Computed values

formula & case & method & remark & harmonic Gibbs free energy of adsorption at 10 Pa and 200 °C [eV] & harmonic Gibbs free energy of adsorption at 10 Pa and 300 °C [eV] & harmonic Gibbs free energy of adsorption at 10 Pa and 400 °C [eV] \\
\hline
SiCl₄ on Ru(0001) & - & rev-vdW-DF2 & this method missed its lab check on binding energies & 0.59 & 0.82 & 1.05 \\
MoI3 adsorbed on Si-terminated Mo5Si3(110) & - & rev-vdW-DF2 & this method missed its lab check on binding energies & -4.33 & -4.02 & -3.71 \\
SiH3F adsorbed on Mo(321) & - & r²SCAN+rVV10//rev-vdW-DF2 & the same calculation in rev-vdW-DF2 missed its lab check on binding energies; some starts fell apart, so it may be short-lived & -1.50 & -1.25 & -1.00 \\
HMe-amd adsorbed on Al/Rh-terminated RhAl(110) & HMe-amd: N,N'-dimethylacetamidine & r²SCAN+rVV10//rev-vdW-DF2 & the same calculation in rev-vdW-DF2 missed its lab check on binding energies & 0.01 & 0.33 & 0.65 \\
N₂H₄ on Rh(211) & - & optB88-vdW//rev-vdW-DF2 & the same calculation in rev-vdW-DF2 missed its lab check on binding energies & -0.49 & -0.23 & 0.01 \\
C₂H₆/MoSi₂(110) (tetragonal phase, Mo/Si-terminated) & - & rev-vdW-DF2 & this method missed its lab check on binding energies & 0.65 & 0.86 & 1.06 \\
C2H4 adsorbed on Ir(111) & - & rev-vdW-DF2 & this method missed its lab check on binding energies & -0.14 & 0.11 & 0.36 \\
SiH₃N(CH₃)₂ adsorbed at the (011) face of IrSi with Si termination (axis convention b < a < c) & - & optB88-vdW//rev-vdW-DF2 & the same calculation in rev-vdW-DF2 missed its lab check on binding energies; a pose with a barely broken bond is lower; some starts fell apart, so it may be short-lived & -0.10 & 0.18 & 0.45 \\